Simulation summary

compound, space group, system, method, remark, ionization potential [eV]
ordered AlP0.2As0.2Sb0.6, R3m, "(11-20) surface, 4.2 Å thick layer", HSE06, -, 5.85
RaSb2O6, P-31m, "(11-20) surface, 8.0 Å thick layer", PBEsol, -, 6.89
Ga3Al2NP4, Cm, "(010) surface, 3.7 Å thick layer", r2SCAN, -, 6.12
Ba4PoI4, C2/m, "(110) surface, 9.2 Å thick layer", N12, -, 2.36
Ba2CaAg2S4, C2/m, "(010) surface, 4.0 Å film", vdW-DF-C09, -, 3.62
Cs2TlVF6, -, "slab cut parallel to the (110) plane, approx. thickness 13 Å, H instead of the outermost F", r2SCAN, doubtful: the cell isn't fully relaxed, 3.53
ordered CuIn0.5Al0.5Te2, I-42m, "(100) surface, 15.2 Å thick layer", WC, -, 4.29
ZnInPS, R3m, "(11-20) surface, 8.0 Å thick layer", r²SCAN+D3(BJ), -, 5.84